Calculated properties

a-Si3N4 with an areal density of 4.3 per nm² for NH2 and 4.3 per nm² for NH, reaction N-H* + Hf(NMe2)4 → N-Hf(NMe2)3* + HNMe2 (Hf(NMe2)4 = tetrakis(dimethylamido)hafnium) at a full inhibitor layer of butanal (bound by butanal → C4H8O*; 0.9 per nm²), surface cell area 1.16 nm², p = 10 Pa
functional: transition-state theory on rev-vdW-DF2//r²SCAN+rVV10
remark: not checked against measurements; its edge-sharing tetrahedra may be unusually reactive; one patch of a glass that a learned potential made; the slab has a lower form; with estimated vibrations
log10 of the net rate per site in s⁻¹, ignoring competing reactions (150 °C): -0.5
log10 of the net rate per site in s⁻¹, ignoring competing reactions (250 °C): -1.9
log10 of the net rate per site in s⁻¹, ignoring competing reactions (350 °C): -2.7

monoclinic ZrO2(-111), hydroxylated (4.5 bridging OH per nm²), H2 adsorbed on a full inhibitor layer of (dimethylamino)trimethylsilane (bound by SiMe3(NMe2) + H* → SiC3H9* + C2H7N; 3.0 per nm²), surface cell area 1.33 nm²
functional: r²SCAN+rVV10
change in the cell's dipole moment on adsorption (positive if its positive end points outward): 0.02 e Å
zero-point correction to the adsorption energy: 0.02 eV
harmonic entropy of adsorption (250 °C, 1 bar): -36 J/(mol K)

wurtzite GaN with Mg on 8.33% of the cation sites and Ta on 4.17% of the cation sites, stress-free, one quasi-random Ga42Mg4Ta2N48 cell, single domain
functional: HSE06 hybrid DFT
remark: the same calculation in r2SCAN+rVV10 missed its lab check
piezoelectric constant d33: 3.5 pm/V
piezoelectric constant d31: -1.6 pm/V
piezoelectric constant d15: -3.0 pm/V
piezoelectric constant d33,f of a clamped film (along c): 2.56 pm/V

reaction Al(iPr-amd)I2* → Al(iPr-amd)I* + I* on Al/Co-terminated CoAl(110), iPr-amd: N,N'-diisopropylacetamidinate
functional: harmonic transition-state theory on rev-vdW-DF2
remark: this method missed its lab check on barriers; an adsorbate has partly split; the program warned about an electronic state
log10 of the forward rate constant in s⁻¹ (200 °C): 10.5
log10 of the forward rate constant in s⁻¹ (300 °C): 10.9
log10 of the forward rate constant in s⁻¹ (400 °C): 11.1

amorphous In-Ga-Zn oxide (In:Ga:Zn = 1:1:4), O atom (bonded to 1 In, 1 Ga and 2 Zn; 3.25 Å from the defect) at an O vacancy (charge 0; the missing O was bonded to 4 Zn; nearest metals Zn at 1.5 Å, Zn at 1.8 Å, Zn at 1.9 Å, Zn at 2.8 Å and Zn at 3.3 Å)
functional: r2SCAN meta-GGA
remark: such values missed their lab check; a learned potential made the glass
quadrupole coupling C_Q of ¹⁷O: -2.81 MHz
field-gradient asymmetry η: 0.45

amorphous 3:1:2 indium-gallium-zinc oxide, O atom (neighbours Zn at 1.84 Å (which has 3 O), Zn at 1.97 Å (4 O), In at 2.00 Å (4 O); 3.33 Å from the defect) at an O vacancy (charge +1; the missing O was bonded to 1 In, 1 Ga and 2 Zn; nearest metals In at 1.8 Å, Zn at 2.2 Å, Zn at 2.6 Å, Ga at 3.0 Å and Ga at 3.6 Å)
functional: r2SCAN meta-GGA
remark: not checked against measurements; a learned potential made the glass; this form is never the stable one in HSE06
isotropic ¹⁷O hyperfine coupling: -20.5 MHz
principal ¹⁷O hyperfine value (smallest in size): -11.1 MHz
principal ¹⁷O hyperfine value (middle in size): -11.3 MHz
principal ¹⁷O hyperfine value (largest in size): -39.1 MHz

CCHCHCHCHC + O → CCHCHCHCC + OH reaction with all species adsorbed on Ir(111)
functional: rev-vdW-DF2
C-H distance in the transition state (breaking bond): 1.33 Å
H-O distance in the transition state (forming bond): 1.28 Å
magnitude of the transition state's imaginary frequency (rigid slab): 1292 cm-1
net Bader charge on the adsorbate in the transition state: -1.25 e
zero-point correction to the forward barrier: -0.15 eV

a 5-atom Ir cluster on bare TaC(100), lowest form found, unreacted with the surface
functional: DFT (PBEsol)
remark: the same calculation in r2SCAN+rVV10 missed its lab check; a larger cell may hold a lower, longer shape
binding energy per atom against isolated adatoms (positive if bound): 0.84 eV
energy to detach one atom as an isolated adatom: 1.09 eV
energy per atom relative to the bulk metal: 1.07 eV
binding energy per atom against free atoms (positive if bound): 7.30 eV
energy to split into adsorbed clusters of 3 and 2 atoms: 0.87 eV

amorphous 2:1:1 indium-gallium-zinc oxide, H atom (neighbours Zn at 1.64 Å (which has 3 O), In at 1.83 Å (5 O); nearest O at 2.67 and 2.83 Å) at interstitial H (charge -1; as H on metal; nearest metals Zn at 1.6 Å, In at 1.8 Å, In at 3.2 Å, In at 3.4 Å and Ga at 3.5 Å)
functional: HSE06 on r²SCAN geometries
remark: such values missed their lab check, which had only other elements; a learned potential made the glass; usually not the lowest form at this charge; includes a lasting rearrangement of the glass
quadrupole coupling C_Q of ²H: 0.084 MHz
field-gradient asymmetry η: 0.15

zinc-blende boron arsenide, cobalt atom occupying a boron lattice site (Co_B), ground-state structure at each charge state q
functional: HSE06 hybrid DFT
remark: it may have changed its form; not checked against measurements
transition level above the valence band top at -1% strain under uniaxial stress along [110] in the most favourable orientation (0/-1): 0.351 eV

C2H4 adsorbed on the Mo(321) surface
functional: rev-vdW-DF2
shortest bond from adsorbate C to surface Mo: 2.33 Å
shortest bond from adsorbate H to surface Mo: 2.09 Å
longest C-H bond length within the adsorbate: 1.14 Å
C-C bond length within the adsorbate: 1.52 Å

a-InZnO (In:Zn = 1:5), Zn atom (with a share of the trapped electrons; neighbours O at 1.96 and 1.96 Å; nearest metal Zn at 2.47 Å; 1.36 Å from the defect) at an O vacancy (charge 0; the missing O was bonded to 4 Zn; nearest metals Zn at 1.4 Å, Zn at 1.7 Å, Zn at 2.1 Å, Zn at 2.5 Å and Zn at 3.6 Å)
functional: r2SCAN meta-GGA
remark: a learned potential made the glass
gain of s electrons in the atom's sphere (relative to the same atom without the defect): 0.11

3-atom Pt cluster on TiN(111) capped by 1 ML NH occupying the N sites of the following layer, lowest-energy geometry found, no chemical reaction with the support
functional: DFT (PBEsol)
remark: the same calculation in r2SCAN+rVV10 missed its lab check; rests on an intact structure that is metastable against reacting with the surface; an idealized termination
binding energy per atom against isolated adatoms (positive if bound): 1.14 eV
energy to detach one atom as an isolated adatom: 2.10 eV
energy per atom relative to the bulk metal: 2.63 eV

amorphous InGaZnO4 cooled from the melt at 3 K/ps, O atom (bonded to 2 In and 1 Zn; 3.58 Å from the defect) at an O vacancy holding two H (charge 0; as two H on metals; the missing O was bonded to 2 In and 1 Zn; nearest metals In at 2.0 Å, In at 2.1 Å, Zn at 2.2 Å, Ga at 2.9 Å and Zn at 3.3 Å)
functional: r2SCAN meta-GGA
remark: not checked against measurements; a learned potential made the glass; with the core hole its sign may differ
initial-state O 1s binding-energy shift (relative to its element's mean in the defect-free film): -0.12 eV
initial-state O 1s binding-energy shift (relative to the same atom without the defect): 0.03 eV

cubic elemental silver (Fm-3m), coherent twin boundary on (111), normal strain of −3% across the plane (negative = compressive), σ_⊥ held at the resulting value and its work included
functional: RPBE on r²SCAN geometries
remark: not checked against measurements
fault energy: 13.0 mJ/m²

gaseous SeMe(SMe)⁺, doublet, cation of: (methanethiolato)(methyl)selenium
functional: ωB97X-D3(BJ)
Se-C distance (center to ligand): 1.935 Å
Se-S distance: 2.106 Å
C-Se-S angle: 98 degrees

H_i near the a-HfO2/a-InGaZnO4 interface, 5.6 Å from interface 2 in a-HfO2, bonded to 1 O for q = +1 and to 2 Hf for q = -1
functional: HSE06 hybrid DFT
remark: one site in one model; one charge is only metastable; this method missed its lab check; includes rebonding
mass-weighted displacement ΔQ between the charge states (+1/-1): 15.3 amu^½ Å

hexagonal ruthenium metal (P6_3/mmc), solute In on the (0001) surface, close-packed A step with fourfold microfacet, stepped (01-19) without reconstruction (A and B steps alternate, average terrace width 10.5 Å), step-attached In_ad, 8.1 Å of step per adatom
functional: DFT (PBEsol)
remark: converged only to about 0.04 eV
change in the work function from the clean surface's: -0.05 eV

amorphous 10:1:1 indium-gallium-zinc oxide, In atom (bonded to 6 O; 3.96 Å from the defect) at an O vacancy holding one H (charge -1; as H on metal; the missing O was bonded to 2 In and 1 Ga; nearest metals Ga at 2.0 Å, In at 2.7 Å, In at 3.0 Å, In at 3.1 Å and In at 3.4 Å)
functional: HSE06 on r²SCAN geometries
remark: such values missed their lab check, which had only other elements; a learned potential made the glass; it may ionize in a larger cell; metals trap two of the electrons, and in HSE06 such forms are almost never as stable as charge +1; includes a lasting rearrangement of the glass
quadrupole coupling C_Q of ¹¹⁵In: 162 MHz

Cl* on clean GaAs(110), 0.74/nm² coverage
functional: RPBE-D3//r²SCAN+rVV10
remark: the same calculation in r2SCAN+rVV10 missed its lab check
adsorption energy (negative if bound): -2.52 eV
adsorption energy (against half a free Cl2 molecule): -1.23 eV

amorphous SiC:H dielectric whose H atomic fraction is 42% (represented by Si40C44H60), reaction Si-Si + HF → Si-F + H-Si of one molecule with one Si-Si bond, at one 2.4 Å bond picked for a low transition state, with the attacked Si bonded to 3 C and 1 Si, and the leaving Si to 3 C and 1 Si at angles of 96°, 101° and 118° to the bond, at the transition state
functional: r²SCAN+rVV10
remark: the glass is a bond-switching model; other bonds change too
imaginary wavenumber with the rest of the glass held still: 903 cm-1
distance from the attacked Si to the leaving Si: 2.72 Å
distance from the attacked Si to the molecule's F: 2.35 Å
distance from the molecule's F to the transferred H: 1.34 Å
distance from the leaving Si to the transferred H: 1.76 Å

tetragonal copper dialuminide (I4/mcm), gallium atom occupying an aluminum lattice site (Ga_Al)
functional: RPBE + defect scattering theory
remark: not checked against measurements
residual resistivity in the dilute limit (averaged over directions): 0.304 μΩ cm per at.%

(001)-oriented rock-salt SrO/BaO superlattice, alternating layers 1 and 1 cation planes thick, unstressed, P4mm structure, pseudocubic setting with a ≤ b
functional: DFT (PBEsol)
remark: the same calculation in PBEsol on the r2SCAN+rVV10 structure missed its lab check
optical permittivity along a: 4.13
optical permittivity along b: 4.13
optical permittivity along c: 4.10

CH3 + O → CH2 + OH reaction with all species adsorbed on Rh(211)
functional: harmonic transition-state theory on optB88-vdW//rev-vdW-DF2
remark: the same calculation in rev-vdW-DF2 missed its lab check on barriers
log10 of the forward rate constant in s⁻¹ (200 °C, per site at unit coverages): 0.7
log10 of the forward rate constant in s⁻¹ (300 °C, per site at unit coverages): 2.7
log10 of the forward rate constant in s⁻¹ (400 °C, per site at unit coverages): 4.1
log10 of the backward rate constant in s⁻¹ (300 °C, per site at unit coverages): 1.1

polar o-Hf0.5Zr0.5O2 co-doped on the cation sublattice with Ga (3.12%) and Ta (3.12%), zero stress, one Hf15Zr15GaTaO64 SQS supercell, coherent switching, oxygen moving across the cation planes, Pbcm pathway
functional: DFT (PBEsol)
remark: the same calculation in r2SCAN+rVV10 missed its lab check; real films switch at far lower fields
intrinsic coercive field from the path's steepest slope (forward): 14.9 MV/cm
intrinsic coercive field from the path's steepest slope (backward): 14.7 MV/cm

zinc-blende InP (F-43m), vacancy of P next to interstitial H, charge +2, atom: In with 3 P at 2.50 to 2.51 Å, 3.0 Å from the defect
functional: PBEsol ΔSCF on r²SCAN geometries
remark: such values missed their lab check, which had only other elements; one k-point can split like atoms by about 0.3 eV
core-level In 3d binding-energy shift (relative to the perfect crystal): 0.94 eV

gas-phase ion-pair formation e⁻ + SbH2(SiMe3) → SbH(SiMe3)⁺ (rearranged) + H⁻ + e⁻
functional: CCSD(T)//ωB97X-D3(BJ)
remark: not checked against measurements
thermochemical threshold energy at 0 K: 9.68 eV

freestanding 6-cation-layer (001) slab cleaved from bulk C2/m β-Ga2O3, indices referred to a 12.2 × 3.0 × 5.8 Å cell, in-plane lattice parameters optimized, as-cut areas used, clean surfaces
functional: LDA on r²SCAN+rVV10 geometries
remark: not checked against measurements
surface energy (mean of both faces): 1.66 J/m²
energy relative to the bulk β (C2/m) phase: 321.8 meV per cation
magnitude of the difference between its faces' vacuum levels: 0.00 eV

coincidence interface of NiAl(110) with Al-terminated α-Al2O3(0001), 8:5 heterointerface supercell, azimuthal angle 0°, misfit strain of -1.8% and -3.7% accommodated in Al2O3
functional: RPBE
remark: not checked against measurements; an idealized interface; the partner is strained, as a thick film wouldn't be; a lower structure may exist; the conductor's atoms have changed the termination
work of cleaving inside the NiAl, leaving its interfacial layer attached: 2.77 J/m²

interstitial H in amorphous In-Ga-O with an In/Ga atomic ratio of 3/1, H attached to In (1.81 Å) and a second In (2.35 Å), 2.60 Å from the closest O, charge state q = -1
functional: r2SCAN meta-GGA
remark: a learned potential made the glass; this method's wavenumbers just missed their lab check
highest harmonic wavenumber of H: 1479 cm-1
Bader charge of H: -0.43 e

dissociation of adsorbed CO2 into adsorbed CO and adsorbed O on the Ru/Si-terminated (110) surface of CsCl-type RuSi
functional: rev-vdW-DF2
remark: not checked against measurements
reaction energy (each species adsorbed separately): -1.07 eV

amorphous In-Ga-Zn oxide (In:Ga:Zn = 2:2:1), O atom (bonded to 3 Ga and 1 Zn at 1.90 to 2.02 Å), defect-free, quenched sample 3
functional: HSE06 on r²SCAN geometries
remark: such values missed their lab check; a learned potential made the glass
quadrupole coupling C_Q of ¹⁷O: 2.25 MHz